| Crystal | Symmetry | Case | Functional | Remark | Cl–Mg nearest-neighbour bond length for charge 0 [Å] | off-center displacement of Cl (charge state 0) [Å] | Cl–Mg nearest-neighbour bond length for charge -1 [Å] | off-center displacement of Cl (charge state -1) [Å] |
|---|---|---|---|---|---|---|---|---|
| ordered Mg0.75Cd0.25Te | P-43m | chlorine substituting for tellurium, an ordered alloy | r²SCAN+rVV10 | this charge state isn't settled | 2.55 | 0.79 | 2.43 | 1.15 |